We ran HSE06 with spin–orbit coupling on an In0.125Al0.125Ga0.75As/AlGaAs (Al content 25%) heterostructure (substrate: GaAs(001)) and found that its conduction band discontinuity ΔEc (positive if higher in Al0.25Ga0.75As) is 0.211 eV, its valence band discontinuity ΔEv (positive if higher in In0.125Al0.125Ga0.75As) is 0.133 eV, its computed energy gap of In0.125Al0.125Ga0.75As is 1.28 eV and its computed energy gap of Al0.25Ga0.75As is 1.62 eV.
Experimentally, the interface of GaAs with In0.5Al0.5P has a conduction band offset of 0.31 eV (In0.5Al0.5P's edge is the higher) and a valence band offset of 0.62 eV (GaAs's edge is the higher). We ran HSE06 with spin–orbit coupling on GaAs/In0.5Al0.5P on AlAs(001) and found that its conduction band discontinuity ΔEc (positive if higher in In0.5Al0.5P) is 0.147 eV, its valence band discontinuity ΔEv (positive if higher in GaAs) is 0.776 eV, its computed energy gap of GaAs is 1.27 eV and its computed energy gap of In0.5Al0.5P is 2.19 eV.
We ran HSE06 with spin–orbit coupling on an InGaAs (In content 12.5%)/InGaAs (In content 75%) heterostructure (substrate: In0.375Ga0.625As(001)) and found that its conduction band discontinuity ΔEc (positive if higher in In0.75Ga0.25As) is -0.296 eV, its valence band discontinuity ΔEv (positive if higher in In0.125Ga0.875As) is -0.0459 eV, its computed energy gap of In0.125Ga0.875As is 0.803 eV and its computed energy gap of In0.75Ga0.25As is 0.462 eV.
We ran r2SCAN+rVV10 with HSE06 band edges on the cubic TiN(100)/orthorhombic BaZnF4(010) contact (remark: this method failed a lab check: a barrier's change between two metals on one substrate) and found that its Schottky barrier to the conduction band is 0.364 eV and its Schottky barrier to the valence band is 6.80 eV.
We ran r²SCAN on the NbV/amorphous Al2O3 interface (remark: a learned potential made the glass) and found that its work function of the separated electrode is 3.84 eV and its unrelaxed work of adhesion is 2.64 J/m².
When I4/mcm W5Si3(100) on Fm-3m SrSe(100) is calculated with r2SCAN+rVV10 with HSE06 band edges (remark: this method failed a lab check: a barrier's change between two metals on one substrate), the Schottky barrier to the conduction band is 1.25 eV and the Schottky barrier to the valence band is 1.69 eV.
When face-centered cubic Al(111) on 413 MAX phase AlTi4N3(0001) is calculated with r2SCAN+rVV10, the interface separation energy is 3.95 J/m², the shortest distance across the interface is 2.62 angstrom and the contact potential difference V_CPD is -0.714 eV.
We ran HSE06 with spin–orbit coupling on GaAs0.4375P0.5625/AlAs on AlAs(001) and found that its conduction band discontinuity ΔEc (positive if higher in AlAs) is -0.124 eV, its valence band discontinuity ΔEv (positive if higher in GaAs0.4375P0.5625) is 0.445 eV, its computed energy gap of GaAs0.4375P0.5625 is 1.67 eV and its computed energy gap of AlAs is 1.99 eV.